DFT results

With r2SCAN+SOC, we obtain for Mg14InBi (P-6m2) a density of states within about 0.4 eV of the Fermi energy of 0.389 states/eV per atom.
With TM, we obtain for Cu substituting for Co (12-fold site) in Co4N (Pm-3m) (1 in 32) a density of states within about 0.4 eV of the Fermi energy of 0.975 states/eV per atom, a spin polarisation near the Fermi level of -71.23 %, a net magnetic moment of the simulation cell (spin only) of 48.66 Bohr magnetons and a largest local magnetic moment (spin contribution) of 2.004 Bohr magnetons.
With r2SCAN+rVV10, we obtain for an iron atom occupying a platinum lattice site in HfPtSc (Pnma) (1 out of 8) a density of states within about 0.4 eV of the Fermi energy of 0.702 states/eV per atom.
With r2SCAN, we obtain for FeGa2MgRu4 (P4/mmm) (remark: not the ground state) a density of states within about 0.4 eV of the Fermi energy of 0.787 states/eV per atom, a spin polarisation near the Fermi level of 20.67 % and a largest local magnetic moment (spin contribution) of 2.767 Bohr magnetons.
Calculations on a bismuth atom occupying a lead lattice site (8-fold site) in Pb4Th5 (P6_3/mcm) (1 out of 16) with PBEsol yield a density of states within about 0.4 eV of the Fermi energy of 0.883 states/eV per atom.
Calculations on the neutral gold self-interstitial in Au3BiSr2 (Fmmm) (periodic cell with 36 atoms) with r2SCAN+D3(BJ)-ATM yield a density of states within about 0.4 eV of the Fermi energy of 0.279 states/eV per atom.
Calculations on a neutral iron-site vacancy in CoFeP4 (P2/m) (periodic cell with 24 atoms) with PBEsol yield a density of states within about 0.4 eV of the Fermi energy of 0.274 states/eV per atom, a spin polarisation near the Fermi level of 1.66 %, a net magnetic moment of the simulation cell (spin only) of 0.299 Bohr magnetons and a largest local magnetic moment (spin contribution) of 0.115 Bohr magnetons.
With HSE06, we obtain for LaPt4Ga6 (P-6m2) a density of states within about 0.4 eV of the Fermi energy of 0.322 states/eV per atom.
Calculations on a sodium atom occupying a zirconium lattice site (site 1 of 4) in Te6Zr5 (P-3m1) (1 out of 15) with r2SCAN+SOC yield a density of states within about 0.4 eV of the Fermi energy of 0.642 states/eV per atom.
With r2SCAN, we obtain for Al6NiTa (C2) a density of states within about 0.4 eV of the Fermi energy of 0.318 states/eV per atom.
Calculations on Au4Bi2Ge (P2_1/m) with HSE06 yield a density of states within about 0.4 eV of the Fermi energy of 0.338 states/eV per atom.
With LDA, we obtain for Cu3SbSe4 (P-43m) a density of states within about 0.4 eV of the Fermi energy of 0.457 states/eV per atom.